formula & space group & theory & enthalpy of formation [eV per atom] \\
\hline
rhombohedral VP$_{2}$S$_{6}$ & R3 & PET-OMat-S+D3(BJ) (machine-learned potential) & -0.5 \\
monoclinic Be$_{2}$MgZnGe$_{4}$N$_{8}$ & Pm & SevenNet-0 (machine-learned potential) & -0.5 \\
orthorhombic BaTeI & Immm & r2SCAN & -1.8 \\
orthorhombic BiVO$_{4}$ & - & PBEsol & -2.0 \\
monoclinic Mg$_{4}$HgPbSe$_{4}$Te$_{2}$ & Cm & PBEsol & -0.8 \\
monoclinic Cs$_{2}$Cd$_{2}$OSe$_{2}$ & C2/m & SevenNet-0+D3(BJ) (machine-learned potential) & -1.0 \\
orthorhombic Sc$_{2}$HfNiCu$_{2}$Al$_{3}$ & Amm2 & PBEsol & -0.5 \\
La2Ru2Ga2C & C2/m & r2SCAN & -0.6 \\